DFT results

## activated complex for nitrogen diffusion into the silicon-terminated (021) face of ZrSi₂, axes c < a < b, the most weakly bound atom of an adsorbed layer of 4.9 N atoms/nm² (3 per cell), with the others left on the surface, between its most stable site up to 2.58 Å deep and that 2.58 to 5.16 Å deep
rev-vdW-DF2 results
largest atomic displacement in the host lattice caused by all the cell's nitrogen atoms together: 0.78 angstrom
total strain energy of the substrate in the simulation cell, arising from all its N atoms: 2.14 eV

## wurtzite AlN co-doped with Sr (12.5% of cation sites) and Si (12.5% of cation sites), zero pressure, single Al₃₆Sr₆Si₆N₄₈ SQS realization, uniform (no nucleation or domain walls) switching through the layered hexagonal structure
r2SCAN+rVV10 results
remark: not checked against measurements
ferroelectric switching energy barrier: 349.0 meV per formula unit
ΔE(reversed − initial), same dopant site occupancy: -12.0 meV per formula unit
spontaneous polarisation along c, taken as half the switched charge: 128.4 μC/cm²